DFT results

Calculations on a neutral Zn vacancy in Sc4RhZnGa2 (space group R-3m) (32-atom cell) with hybrid DFT (HSE06) yield a D(E) averaged from about 0.4 eV below to about 0.4 eV above EF of 0.431 states/eV per atom.
Calculations on the (11-20) surface of UPt2Sn (space group P6_3/mmc) (10.3 Å film) with DFT (LDA) yield a D(E) averaged from about 0.2 eV below to about 0.2 eV above EF of 2.036 states/eV per atom, a spin polarisation in the vicinity of the Fermi level of 53.64 % and a max. atomic spin moment ms of 1.889 μ_B.